Simulation summary

YV<sub>4</sub>Fe<sub>8</sub> [I4/mmm, no. 139], neutral Fe vacancy defect (site 2 of 2), 26-atom cell
functional: EV93
remark: doubtful
average DOS within approximately ±0.4 eV of the Fermi level: 1.056 states/eV per atom
spin polarisation in the vicinity of the Fermi level: -3.78 %
total magnetic moment per cell: 15.99 μB
largest local spin magnetic moment μ<sub>spin</sub>: 1.843 μB

ZrV<sub>2</sub>B<sub>2</sub> [I4/mmm, no. 139]
functional: N12
average DOS within approximately ±0.4 eV of the Fermi level: 0.537 states/eV per atom

Y<sub>6</sub>AsBi<sub>3</sub>Sb<sub>2</sub> [C2, no. 5]
functional: PBEsol
average DOS within approximately ±0.4 eV of the Fermi level: 0.181 states/eV per atom
E<sub>mix</sub> (ref. Y<sub>6</sub>AsSb<sub>5</sub> and Y<sub>6</sub>AsBi<sub>5</sub>, both C2/m): 0.975 meV per atom

YRuIn5 [P4/mmm]
functional: r2SCAN
average DOS within approximately ±0.4 eV of the Fermi level: 0.395 states/eV per atom

LaYBi [I4/mmm], Sr substituting for La, 1 in 10
functional: r2SCAN
average DOS within approximately ±0.4 eV of the Fermi level: 0.891 states/eV per atom

Te<sub>3</sub>As<sub>4</sub> [R-3m, no. 166], neutral Te vacancy defect (6-fold site), 49-atom cell
functional: LDA
average DOS within approximately ±0.4 eV of the Fermi level: 0.361 states/eV per atom

Rh<sub>3</sub>Pb<sub>2</sub>S<sub>2</sub> [R-3m, no. 166]
functional: r2SCAN
average DOS within approximately ±0.4 eV of the Fermi level: 0.494 states/eV per atom

ZrV<sub>3</sub>Mo<sub>2</sub>N<sub>6</sub> [P3m1, no. 156]
functional: LDA
average DOS within approximately ±0.4 eV of the Fermi level: 0.525 states/eV per atom

MAX-phase V<sub>2</sub>GaC, Ga-site As, 1 in 8
functional: r2SCAN
average DOS within approximately ±0.4 eV of the Fermi level: 0.583 states/eV per atom

Zr<sub>4</sub>O [R-3, no. 148], neutral interstitial O, 30-atom cell
functional: PBEsol
average DOS within approximately ±0.4 eV of the Fermi level: 0.637 states/eV per atom

Ca2RhNi3Sb4 [C222]
functional: PBEsol
average DOS within approximately ±0.4 eV of the Fermi level: 0.599 states/eV per atom

TaVSi [Pnma, no. 62]
functional: HSE12s
average DOS within approximately ±0.4 eV of the Fermi level: 0.295 states/eV per atom

Mg<sub>2</sub>BiO<sub>4</sub> [I4<sub>1</sub>/amd, no. 141], neutral Mg vacancy defect, 28-atom cell
functional: r2SCAN
average DOS within approximately ±0.4 eV of the Fermi level: 0.170 states/eV per atom

Tb2PtAl6Si4 [R-3m]
functional: r2SCAN
average DOS within approximately ±0.4 eV of the Fermi level: 0.680 states/eV per atom
spin polarisation in the vicinity of the Fermi level: -64.27 %
largest local spin magnetic moment μ<sub>spin</sub>: 5.751 μB

La4Sb3Bi [I4/mmm], Te substituting for Sb (site 2 of 2), 1 in 12
functional: vdW-DF3-opt1
average DOS within approximately ±0.4 eV of the Fermi level: 0.202 states/eV per atom

A15 Ta<sub>3</sub>Au, Ta-site Sc, 8.33% Sc
functional: OFR2
average DOS within approximately ±0.4 eV of the Fermi level: 0.967 states/eV per atom

Zn<sub>2</sub>AlTe<sub>4</sub> [P-42m, no. 111], Zn-site Mn, 1 in 8
functional: HSE06
average DOS within approximately ±0.4 eV of the Fermi level: 0.385 states/eV per atom
spin polarisation in the vicinity of the Fermi level: 37.45 %
total magnetic moment per cell: 1.309 μB
largest local spin magnetic moment μ<sub>spin</sub>: 4.399 μB

Ba3Sr3AgZn2 [P31m], Ga substituting for Zn, 1 in 6
functional: AM05
average DOS within approximately ±0.4 eV of the Fermi level: 1.078 states/eV per atom

LaNi<sub>6</sub>Si<sub>4</sub> [P-6m2, no. 187], Si-site Bi (9-fold site), 1 in 12
functional: TM
average DOS within approximately ±0.4 eV of the Fermi level: 0.593 states/eV per atom

Nb<sub>4</sub>GaC<sub>3</sub> [P6<sub>3</sub>/mmc, no. 194], Nb-site Hf (3-fold site), 4.17% Hf
functional: r2SCAN
average DOS within approximately ±0.4 eV of the Fermi level: 0.273 states/eV per atom

Sr<sub>3</sub>TiAl<sub>2</sub>O<sub>9</sub> [P-3m1, no. 164]
functional: PBEsol
average DOS within approximately ±0.4 eV of the Fermi level: 0.569 states/eV per atom

Mg<sub>3</sub>Ga [Pmmn, no. 59]
functional: HSE06
remark: doubtful
average DOS within approximately ±0.4 eV of the Fermi level: 0.347 states/eV per atom

Sr4Pt3Ga [Pmm2]
functional: PBEsol
average DOS within approximately ±0.4 eV of the Fermi level: 0.455 states/eV per atom

HfNiAuAl [P-3m1, no. 164], Hf-site Zr, 1 in 8
functional: HSE12s
average DOS within approximately ±0.4 eV of the Fermi level: 0.350 states/eV per atom

Nb<sub>5</sub>Se<sub>2</sub> [I4/mmm, no. 139]
functional: r²SCAN+D3(BJ)-ATM
average DOS within approximately ±0.4 eV of the Fermi level: 0.688 states/eV per atom

L12 CrPt<sub>3</sub> [Pm-3m, no. 221], Pt-site Ta, 1 in 24
functional: PBEsol
average DOS within approximately ±0.4 eV of the Fermi level: 1.010 states/eV per atom
spin polarisation in the vicinity of the Fermi level: 53.56 %
total magnetic moment per cell: 22.17 μB
largest local spin magnetic moment μ<sub>spin</sub>: 2.837 μB

Ag<sub>7</sub>Al [C2/m, no. 12], neutral Ag vacancy defect (next to 10 Ag and 2 Al), 32-atom cell
functional: HSE06
average DOS within approximately ±0.4 eV of the Fermi level: 0.252 states/eV per atom

Ti<sub>6</sub>Pt<sub>7</sub>Al<sub>16</sub> [Fm-3m, no. 225], Ti-site Nb, 1 in 6
functional: PBEsol
average DOS within approximately ±0.4 eV of the Fermi level: 0.357 states/eV per atom

NbMoGe<sub>4</sub> [C2/m, no. 12], Mo-site Re, 1 in 6
functional: HISS
average DOS within approximately ±0.4 eV of the Fermi level: 0.237 states/eV per atom

Mn<sub>2</sub>RhGa [F-43m, no. 216]
functional: r2SCAN
remark: not the ground state
average DOS within approximately ±0.4 eV of the Fermi level: 0.286 states/eV per atom
spin polarisation in the vicinity of the Fermi level: 38.65 %
largest local spin magnetic moment μ<sub>spin</sub>: 3.985 μB

Sc<sub>2</sub>IrPd<sub>3</sub>Si<sub>4</sub> [C222, no. 21]
functional: r2SCAN
average DOS within approximately ±0.4 eV of the Fermi level: 0.404 states/eV per atom

YRh4Ge2 [P42/mnm], Pt substituting for Rh, 1 in 16
functional: HSE12
average DOS within approximately ±0.4 eV of the Fermi level: 0.394 states/eV per atom